an O vacancy near the interface of amorphous HfO2 on amorphous SiO2 (model 2), 1.0 Å into the amorphous HfO2 from interface 1; TASK (remark: one site in one model; a lower structure may be missing; the same calculation in HSE06 missed its lab check); Fermi level above the amorphous HfO₂ VBM at which charge states +2 and +1 have equal formation energy 3.40 eV
an O vacancy with added 2 H near the interface of amorphous HfO2 on amorphous Al2O3, 0.1 Å into the amorphous Al2O3 from interface 1; HISS (remark: one site in one model; a metastable level in HSE06; a nearby site is lower; a lower state of another sort isn't counted; the same calculation in HSE06 missed its lab check); Fermi level above the amorphous HfO₂ VBM at which charge states +2 and +1 have equal formation energy 5.42 eV